Computed values

film of KF (100) (Fm3̄m) on GaN (110) (F4̄3m) by r²SCAN+rVV10 with HSE06 band edges -> valence band step from GaN to KF -3.78 eV, conduction band step from GaN to KF 1.62 eV
film of PtGeSe (010) (Pca2₁) on TiCoSb (100) (F4̄3m) by r²SCAN+rVV10 with HSE06 band edges -> valence band step from TiCoSb to PtGeSe 0.0199 eV, conduction band step from TiCoSb to PtGeSe -0.483 eV
film of CaF₂ (111) (Fm3̄m) on CaO (100) (Fm3̄m) by r²SCAN+rVV10 with HSE06 band edges -> valence band step from CaO to CaF₂ -3.83 eV, conduction band step from CaO to CaF₂ 0.352 eV
film of Rb₂PtCl₆ (111) (Fm3̄m) on Ge (111) (Fd3̄m) by r²SCAN+rVV10 with HSE06 band edges -> valence band step from Ge to Rb₂PtCl₆ -2.05 eV, conduction band step from Ge to Rb₂PtCl₆ 0.289 eV
Fm-3m LaN(100) on Fm-3m MgSe(100) by r²SCAN+rVV10 with HSE06 band edges -> valence band step from MgSe to LaN -0.620 eV, conduction band step from MgSe to LaN -2.51 eV
film of Ar (110) (Fm3̄m) on Bi₂GeO₅ (100) (Cmc2₁) by r²SCAN+rVV10 with HSE06 band edges -> valence band step from Bi₂GeO₅ to Ar -2.85 eV, conduction band step from Bi₂GeO₅ to Ar 4.03 eV
I4/mmm Ca2ZnN2(001) on F-43m InP(110) by r²SCAN+rVV10 with HSE06 band edges -> valence band step from InP to Ca₂ZnN₂ 0.829 eV, conduction band step from InP to Ca₂ZnN₂ 1.05 eV
film of TeO₂ (101) (P4₁2₁2) on NaF (100) (Fm3̄m) by r²SCAN+rVV10 with HSE06 band edges -> valence band step from NaF to TeO₂ 1.75 eV, conduction band step from NaF to TeO₂ -2.96 eV
film of Ca₄Al₆O₁₃ (100) (I4̄3m) on BaTiO₃ (100) (P4mm) by r²SCAN+rVV10 with HSE06 band edges -> valence band step from BaTiO₃ to Ca₄Al₆O₁₃ -0.369 eV, conduction band step from BaTiO₃ to Ca₄Al₆O₁₃ 1.94 eV
film of SrS (100) (Fm3̄m) on Ge (100) (Fd3̄m) by r²SCAN+rVV10 with HSE06 band edges -> valence band step from Ge to SrS -2.66 eV, conduction band step from Ge to SrS 0.0850 eV
film of SnSe (010) (Cmcm) on BaSnO₃ (100) (Pm3̄m), fit 2 by r²SCAN+rVV10 with HSE06 band edges -> valence band step from BaSnO₃ to SnSe 2.68 eV, conduction band step from BaSnO₃ to SnSe 0.586 eV
film of Pr₂O₂Se (011̄1) (P3̄m1) on BaSnO₃ (100) (Pm3̄m) by r²SCAN+rVV10 with HSE06 band edges (remark: 4f levels left out) -> valence band step from BaSnO₃ to Pr₂O₂Se 1.44 eV, conduction band step from BaSnO₃ to Pr₂O₂Se 1.85 eV